formula, symmetry, method, energy separation to the next band at the valence band maximum [eV]
Sr2PbO4, Pbam, "a calculation of effective masses (r2SCAN on HSE06's structure, without spin-orbit coupling)", 0.11
AgBiSCl2, Cmcm, DFT-r2SCAN, 0.50
Na2ZnPtO4, P2/c, "a calculation of effective masses (r2SCAN on HSE06's structure, without spin-orbit coupling)", 0.37
caesium silver bismuth bromide, Fm-3m, DFT-r2SCAN, 0.67